Compound & Case & Functional & Remark & Mean energy of reaction for building up this coverage from zero [eV] \\
\hline
OH/NH-terminated β-Si3N4(0001) (6.0/6.0 per nm²) after swapping 2.0 OH per nm² for Cl & reaction OH(surface) + 1/2 Cl2(g) → Cl(surface) + 1/2 O2(g) + 1/2 H2(g), 1.50 nm^2 surface supercell & rev-vdW-DF2//r2SCAN+rVV10 & not checked against measurements; the starting surface has a lower form & 1.80 \\